Relaxed structures from a DFT study of a C vacancy near the interface of SiO2 on 4H-SiC(1-100)

They can include metastable forms and reference structures, such as a clean host or a free molecule. Learned potentials proposed many of the starting structures, and made any amorphous part.

A periodic cell (C79H4O69Si112, charge -2), relaxed in HSE06:
264
Lattice="12.3112 0 0 0 10.0772 0 -0.1149 0.7693 25.09" pbc="T T T"
C 4.567 7.21 0.138
Si 7.6 5.184 0.219
Si 4.501 5.296 0.189
C 7.734 7.089 0.211
H 3.015 10.041 0.19
Si 1.448 5.305 0.344
C 1.452 7.197 0.26
Si 10.714 5.169 0.411
C 10.701 7.057 0.434
Si 6.129 7.784 1.047
Si 6.072 2.708 1.147
Si 3.007 2.792 1.144
C 6.044 4.589 1.051
Si 12.269 2.661 1.192
C 12.274 4.549 1.204
C 9.121 4.567 1.171
C 3.009 4.688 1.193
Si 3.03 7.771 1.151
Si 12.246 7.774 1.232
C 3.022 9.638 1.211
C 6.148 9.67 1.161
C 9.172 9.67 1.2
C 12.21 9.652 1.222
Si 9.158 2.722 1.257
Si 9.155 7.773 1.276
Si 4.578 0.204 2.041
C 1.508 2.095 2.046
C 4.53 2.104 2.005
Si 1.483 0.201 2.067
Si 7.645 0.227 2.096
Si 10.697 0.2 2.129
C 7.605 2.118 2.066
C 10.718 2.097 2.095
C 6.089 7.124 2.785
Si 6.085 5.238 2.887
C 3.021 7.143 2.921
Si 9.125 5.24 2.979
Si 12.253 5.215 2.985
Si 3.027 5.258 2.968
C 9.115 7.134 3.043
C 12.241 7.114 2.982
Si 1.5 2.71 3.834
Si 4.56 2.71 3.805
Si 7.621 2.728 3.848
C 4.565 4.59 3.802
C 7.598 4.605 3.828
C 10.696 4.609 3.841
Si 1.491 7.746 3.846
Si 4.597 7.732 3.799
C 1.488 9.637 3.834
C 4.593 9.633 3.806
C 7.664 9.701 3.817
Si 10.716 2.723 3.861
C 1.491 4.598 3.853
Si 10.683 7.744 3.891
Si 7.489 7.814 3.891
C 10.719 9.635 3.875
Si 3.054 0.17 4.702
Si 6.13 0.187 4.719
Si 12.269 0.189 4.736
C 3.032 2.07 4.699
C 6.089 2.079 4.687
C 9.18 2.103 4.728
C 12.265 2.089 4.719
Si 9.186 0.205 4.753
C 4.66 7.08 5.543
Si 1.498 5.226 5.629
Si 4.59 5.219 5.589
Si 10.691 5.246 5.626
C 1.512 7.116 5.621
Si 7.543 5.254 5.659
C 10.678 7.133 5.653
Si 6.664 7.566 6.155
C 6.202 9.589 6.444
Si 3.052 2.68 6.473
Si 6.106 2.656 6.467
Si 9.195 2.721 6.505
Si 12.275 2.716 6.492
C 6.054 4.488 6.5
C 3.042 4.571 6.493
C 9.177 4.6 6.503
C 12.253 4.606 6.502
Si 3.134 7.707 6.452
Si 12.258 7.739 6.512
C -0.017 9.629 6.505
C 3.072 9.599 6.468
C 9.262 9.704 6.531
Si 9.099 7.813 6.582
C 4.581 2.008 7.325
Si 4.653 10.181 7.313
C 1.5 2.063 7.352
C 7.663 2.072 7.361
C 10.763 2.107 7.409
Si 1.536 10.24 7.36
Si 7.683 10.256 7.353
Si 10.776 10.289 7.402
Si 6.137 5.209 8.216
C 6.233 7.071 8.175
Si 3.075 5.204 8.268
Si 9.217 5.236 8.269
Si 12.269 5.221 8.284
C -0.012 7.112 8.298
C 3.101 7.094 8.252
C 9.269 7.116 8.341
Si 1.505 2.681 9.114
Si 4.61 2.672 9.055
Si 7.678 2.696 9.11
C 1.504 4.572 9.143
C 7.671 4.574 9.101
Si 1.555 7.725 9.129
Si 4.707 7.693 9.058
Si 7.694 7.717 9.132
C 1.529 9.612 9.146
C 4.633 9.578 9.099
C 7.707 9.613 9.137
Si 10.768 2.714 9.185
C 4.621 4.563 9.163
C 10.742 4.601 9.226
Si 10.767 7.743 9.202
C 10.787 9.635 9.182
C 3.07 2.02 9.9
C 6.125 2.046 9.948
C 9.213 2.066 10.017
Si 3.099 10.198 9.974
Si 6.156 10.238 9.965
Si 9.235 10.26 10.03
C 0.008 2.087 10.106
Si 0.006 10.26 10.072
Si 7.667 5.225 10.829
Si 1.504 5.221 10.9
C 1.548 7.11 10.918
C 4.703 7.092 10.892
C 7.708 7.121 10.946
Si 4.67 5.2 10.95
Si 10.735 5.252 11.019
C 10.748 7.144 11.021
Si 3.057 2.68 11.585
Si 6.088 2.659 11.686
C 3.054 4.567 11.728
Si 3.151 7.674 11.734
C 6.162 9.662 11.745
Si 9.227 2.677 11.777
C 6.224 4.531 11.844
C 9.137 4.556 11.783
Si 0.008 7.749 11.805
Si 6.2 7.786 11.809
C 3.104 9.548 11.772
C 9.244 9.685 11.832
Si 0.011 2.74 11.909
C -0.022 4.637 11.928
Si 9.197 7.807 11.868
C 0.01 9.614 11.879
C 1.639 2.037 12.639
C 4.536 2.075 12.573
C 7.622 2.111 12.623
Si 4.617 10.262 12.622
Si 7.668 10.322 12.647
C 10.757 2.078 12.701
Si 1.601 10.209 12.66
Si 10.785 10.284 12.769
O 8.708 4.927 13.141
O 3.315 6.905 13.2
O -0.014 7.097 13.317
Si 3.014 5.318 13.418
Si 7.164 4.429 13.492
O 6.398 7.5 13.456
O 8.992 7.565 13.512
Si 0.12 5.498 13.6
H 10.689 2.465 13.726
O 2.143 2.505 13.926
O 7.328 2.821 13.865
H 4.648 9.82 14.033
Si 3.782 2.765 14.094
O 1.598 5.232 14.186
O 1.753 9.714 14.204
O 7.624 9.727 14.173
O 4.019 4.388 14.309
Si 7.669 8.101 14.312
O 10.842 9.837 14.359
O 6.644 5.1 14.839
O 11.427 5.099 14.81
O 4.204 2.084 15.476
Si 1.779 9.005 15.641
O 2.805 7.742 15.736
O 7.668 7.839 15.917
Si 11.202 9.425 15.879
O 0.255 8.542 15.961
Si 11.361 4.689 16.365
Si 6.117 5.156 16.353
O 11.043 3.104 16.455
O 5.084 6.405 16.457
O 9.974 8.695 16.609
O 2.306 10.098 16.732
O 11.527 0.627 16.797
Si 3.996 7.523 16.822
Si 4.211 2.837 16.902
O 5.495 3.788 16.955
O 2.967 3.846 17.116
O 10.145 5.446 17.096
O 4.64 9.018 17.087
O 0.466 4.928 17.154
O 7.436 5.271 17.233
Si 8.518 8.364 17.224
Si 11.707 2.04 17.472
O 0.942 2.426 17.734
Si 3.609 10.148 17.701
O 4.204 1.565 17.914
Si 1.545 3.925 17.854
Si 8.803 5.537 17.994
O 7.793 9.644 17.969
O 3.255 7.113 18.21
O 8.683 7.145 18.319
O 11.032 2.148 18.928
O 8.869 4.373 19.14
O 3.201 9.604 19.173
O 1.818 4.338 19.389
Si 3.335 8.027 19.548
Si 8.006 10.214 19.509
O 9.573 9.806 19.661
O 7.873 1.802 19.784
O 4.815 7.774 20.129
Si 8.539 3.272 20.317
O 11.696 8.195 20.354
Si 11.268 2.184 20.53
O 2.078 7.643 20.459
O 6.989 9.33 20.467
Si 10.666 9.396 20.776
Si 1.199 4.365 20.883
O 0.176 3.119 21.004
O 0.394 5.771 21.042
O 11.524 0.672 21.051
O 9.89 2.815 21.084
Si 0.611 7.379 21.078
Si 6.085 8.085 21.078
O 6.915 6.701 21.264
O 7.775 4.216 21.428
O 2.407 4.167 21.966
O 9.694 8.983 21.981
Si 7.79 5.675 22.187
O 9.227 6.457 22.356
O 5.429 8.376 22.51
O 0.608 7.923 22.58
Si 9.36 7.908 23.113
O 2.892 9.014 23.128
Si 2.709 4.529 23.524
Si 4.431 8.957 23.626
O 7.313 5.484 23.728
Si 1.371 8.814 23.681
O 0.721 10.318 23.706
O 4.954 10.512 23.736
O 4.059 5.436 23.762
O 7.63 0.925 23.88
O 10.467 0.896 23.913
O 1.422 5.44 23.925
O 7.974 8.243 23.921
H 10.647 5.544 24.082
O 10.607 8.142 24.116
Si 6.15 1.136 24.575
Si 11.949 1.052 24.606
Si 9.048 1.227 24.64
O 2.824 3.276 24.579
O 5.932 2.743 24.75
O 12.191 2.668 24.796
O 9.066 2.849 24.841

A periodic cell (C79H4O69Si112, charge -3, net moment 1 μB), relaxed in HSE06:
264
Lattice="12.3112 0 0 0 10.0772 0 -0.1149 0.7693 25.09" pbc="T T T"
Si 7.615 5.173 0.223
Si 4.52 5.287 0.199
C 7.751 7.075 0.214
C 4.589 7.199 0.153
H 3.031 10.034 0.196
Si 1.463 5.298 0.349
C 1.472 7.189 0.263
Si 10.729 5.158 0.401
C 10.722 7.047 0.407
C 6.059 4.576 1.052
Si 6.156 7.768 1.083
Si 6.09 2.695 1.155
Si 12.28 2.652 1.194
Si 3.021 2.785 1.151
C 9.139 4.548 1.155
C 12.287 4.54 1.2
C 3.023 4.68 1.196
Si 3.05 7.763 1.164
Si 12.259 7.762 1.23
C 3.036 9.631 1.217
C 12.224 9.642 1.224
C 6.16 9.655 1.173
C 9.185 9.653 1.203
Si 9.169 2.705 1.256
Si 9.181 7.754 1.266
C 1.52 2.088 2.046
C 4.543 2.098 2.011
Si 1.495 0.193 2.072
Si 4.593 0.196 2.053
Si 7.658 0.199 2.118
Si 10.706 0.186 2.135
C 7.62 2.093 2.065
C 10.731 2.084 2.093
C 6.128 7.112 2.821
Si 6.11 5.233 2.897
C 3.044 7.14 2.932
Si 9.144 5.233 2.966
Si 12.264 5.209 2.985
Si 3.044 5.256 2.975
C 9.159 7.113 3
C 12.264 7.107 2.975
Si 1.508 2.706 3.838
Si 4.573 2.712 3.813
Si 7.638 2.719 3.846
C 4.579 4.592 3.808
C 7.622 4.582 3.809
C 10.712 4.596 3.835
Si 1.505 7.741 3.849
Si 4.63 7.73 3.814
C 1.497 9.633 3.837
C 4.6 9.631 3.816
C 7.671 9.677 3.837
Si 10.724 2.714 3.861
C 1.504 4.595 3.853
Si 10.694 7.724 3.887
C 10.726 9.62 3.876
Si 7.563 7.753 4.021
Si 3.06 0.171 4.708
Si 6.139 0.182 4.725
Si 12.271 0.179 4.737
C 3.04 2.072 4.703
C 6.1 2.079 4.689
C 9.193 2.09 4.724
C 12.275 2.081 4.719
Si 9.187 0.186 4.756
Si 1.503 5.23 5.63
Si 4.603 5.232 5.596
Si 10.704 5.243 5.621
Si 7.607 5.327 5.62
C 1.515 7.119 5.624
C 4.631 7.097 5.57
C 10.713 7.118 5.645
Si 6.529 7.657 6.23
Si 3.05 2.693 6.475
Si 6.118 2.686 6.46
Si 9.2 2.717 6.496
Si 12.273 2.711 6.491
C 6.088 4.528 6.482
C 3.047 4.58 6.495
C 9.198 4.581 6.496
C 12.263 4.598 6.501
Si 3.116 7.717 6.463
Si 12.255 7.732 6.502
Si 9.014 7.764 6.468
C -0.023 9.624 6.506
C 3.06 9.61 6.478
C 6.157 9.634 6.471
C 9.245 9.685 6.524
C 4.578 2.043 7.328
Si 4.627 10.218 7.326
Si 7.677 10.254 7.347
C 1.498 2.066 7.354
C 7.663 2.075 7.356
C 10.764 2.092 7.406
Si 1.522 10.244 7.36
Si 10.755 10.272 7.39
Si 6.131 5.227 8.206
Si 9.211 5.239 8.247
C 6.179 7.088 8.212
Si 3.068 5.212 8.268
Si 12.261 5.222 8.276
C -0.024 7.111 8.296
C 3.08 7.103 8.264
C 9.243 7.112 8.3
Si 1.495 2.685 9.111
Si 4.601 2.69 9.055
Si 7.67 2.705 9.098
C 1.495 4.576 9.145
C 7.663 4.582 9.093
Si 1.533 7.73 9.13
Si 4.674 7.706 9.08
Si 7.681 7.722 9.105
C 4.613 9.593 9.111
C 7.692 9.618 9.136
Si 10.759 2.713 9.173
C 4.614 4.576 9.165
C 10.734 4.599 9.219
Si 10.736 7.739 9.169
C 1.514 9.617 9.151
C 10.772 9.631 9.179
C 3.06 2.029 9.902
C 6.116 2.055 9.946
C 9.203 2.07 10.012
Si 3.081 10.208 9.978
Si 6.144 10.246 9.961
Si 9.222 10.262 10.019
C -0.003 2.088 10.105
Si -0.012 10.26 10.065
Si 7.658 5.233 10.816
Si 1.491 5.226 10.896
Si 4.659 5.212 10.949
C 1.532 7.116 10.924
C 4.68 7.103 10.914
C 7.693 7.128 10.937
Si 10.722 5.255 11.003
C 10.729 7.146 11.007
Si 3.044 2.688 11.583
Si 6.079 2.667 11.678
C 3.042 4.575 11.731
Si 3.13 7.682 11.745
C 6.15 9.67 11.746
Si 9.215 2.682 11.766
C 6.215 4.539 11.841
C 9.126 4.561 11.775
Si -0.015 7.751 11.797
Si 6.187 7.793 11.805
C 3.087 9.556 11.78
C 9.231 9.689 11.829
Si -0.003 2.743 11.902
C -0.037 4.64 11.924
Si 9.183 7.81 11.854
C -0.006 9.617 11.88
C 1.625 2.043 12.639
C 4.525 2.084 12.573
C 7.611 2.118 12.62
Si 4.605 10.27 12.62
Si 7.657 10.329 12.641
C 10.744 2.082 12.698
Si 1.584 10.216 12.657
Si 10.77 10.288 12.762
O 8.703 4.932 13.136
O 3.283 6.914 13.217
O -0.039 7.098 13.313
Si 2.994 5.324 13.418
Si 7.158 4.435 13.48
O 6.389 7.509 13.456
O 8.984 7.572 13.506
Si 0.102 5.5 13.591
H 10.674 2.47 13.722
O 2.131 2.509 13.928
O 7.322 2.829 13.863
H 4.638 9.832 14.033
Si 3.769 2.772 14.088
O 1.577 5.232 14.187
O 1.737 9.727 14.208
O 7.618 9.736 14.172
O 4 4.396 14.316
Si 7.664 8.11 14.304
O 10.831 9.846 14.36
O 6.64 5.105 14.833
O 11.415 5.101 14.812
O 4.191 2.091 15.474
Si 1.771 9.013 15.639
O 2.798 7.751 15.741
O 7.665 7.845 15.913
Si 11.195 9.43 15.874
O 0.248 8.548 15.966
Si 6.114 5.162 16.343
Si 11.355 4.692 16.364
O 11.036 3.108 16.461
O 5.083 6.413 16.454
O 9.972 8.697 16.612
O 2.3 10.104 16.736
O 11.519 0.631 16.799
Si 3.995 7.532 16.818
Si 4.204 2.846 16.896
O 5.489 3.796 16.951
O 2.963 3.857 17.121
O 10.142 5.45 17.099
O 4.639 9.028 17.081
O 0.459 4.931 17.159
O 7.431 5.273 17.229
Si 8.514 8.366 17.219
Si 11.705 2.043 17.474
O 0.942 2.429 17.729
Si 3.606 10.155 17.698
O 4.199 1.574 17.911
Si 1.54 3.929 17.857
Si 8.797 5.538 17.992
O 7.792 9.645 17.97
O 3.263 7.119 18.209
O 8.676 7.146 18.316
O 11.039 2.152 18.932
O 8.864 4.371 19.134
O 3.206 9.611 19.172
O 1.814 4.335 19.393
Si 3.342 8.033 19.548
Si 8.012 10.21 19.511
O 9.581 9.807 19.654
O 7.877 1.799 19.783
O 4.821 7.783 20.129
Si 8.539 3.272 20.317
O 2.082 7.644 20.449
O 11.703 8.197 20.359
Si 11.27 2.186 20.536
O 6.996 9.327 20.468
Si 10.667 9.394 20.778
Si 1.205 4.365 20.894
O 0.179 3.12 21.011
O 0.401 5.773 21.044
O 11.523 0.673 21.052
O 9.891 2.82 21.082
Si 0.62 7.381 21.085
Si 6.092 8.082 21.085
O 6.917 6.694 21.254
O 7.77 4.212 21.422
O 2.417 4.167 21.969
O 9.684 8.977 21.969
Si 7.793 5.672 22.188
O 9.232 6.45 22.337
O 5.439 8.365 22.516
O 0.633 7.925 22.581
Si 9.37 7.897 23.108
O 2.914 9.007 23.135
Si 2.723 4.528 23.533
Si 4.452 8.946 23.647
O 7.32 5.479 23.723
Si 1.394 8.809 23.693
O 0.736 10.312 23.707
O 4.974 10.5 23.741
O 4.073 5.433 23.763
O 7.643 0.909 23.886
O 10.48 0.879 23.916
O 1.436 5.439 23.924
O 7.986 8.226 23.915
H 10.673 5.529 24.072
O 10.636 8.122 24.082
Si 11.961 1.041 24.613
Si 6.167 1.12 24.592
O 2.837 3.272 24.58
Si 9.061 1.21 24.651
O -0.107 2.658 24.794
O 5.944 2.727 24.755
O 9.082 2.833 24.837
